{"compound": "ordered HfSSe0.5Te0.5", "space_group": "No. 156", "method": "r2SCAN+rVV10", "density of states within about 0.2 eV of the Fermi level [states/eV per atom]": 0.186}
{"compound": "barium chromium rhenium oxide Ba4CrRe2O12", "space_group": "No. 166", "method": "PBE+U", "volume [Å³/atom]": 14.0}